DFT results

Ge₃SeS₂ [Pnma], anion: S by r2SCAN+rVV10 => energy of hydrolysis to H2S -0.08 eV per H₂O